Calculated properties

1. Ca3HfMoO7 (I4mm): PBEsol formation energy -2.89 eV per atom
2. In2SbSe (R-3m): PET-OMat-S (machine-learned potential) formation energy -0.19 eV per atom
3. Cu2CaGeS2Se2 (C2): HSE06 formation energy -0.82 eV per atom
4. Zr5VC6 (C2/m): LDA (remark: doubtful: it includes the strain energy of another functional's geometry) formation energy -0.78 eV per atom